DFT results

[rMS-RPBEl] rock-salt plutonium selenide: net magnetization = 2.92 μ_B/atom
[HSEsol] Fe2CoNi3 (11-20) surface [P-3m1, trigonal], 6.2 Å film (remark: doubtful: the cells may be in different spin or electronic states, so their differences needn't come from the stated change): net magnetization = 1.77 μ_B/atom
[HSEsol] Fe2PdNi (100) surface [I4/mmm, tetragonal], 9.0 Å film (remark: doubtful: the cells may be in different spin or electronic states, so their differences needn't come from the stated change): net magnetization = 1.90 μ_B/atom
[hybrid DFT (HSE06)] Cs2ScCoBr6 [P-3m1, trigonal]: net magnetization = 0.20 μ_B/atom
[DFT (PBEsol)] YFe4Sn6 [I-42m]: net magnetization = 0.09 μ_B/atom
[HSE12] antiperovskite Cr3NAs: net magnetization = 0.78 μ_B/atom
[DFT (r2SCAN)] Ti4CoAg [P4/mmm], (101) surface, 11.3 Å film: net magnetization = 0.28 μ_B/atom
[vdW-DF] Mn2FeAl3 (110) surface [P4/mmm, tetragonal], 6.0 Å film: net magnetization = 1.13 μ_B/atom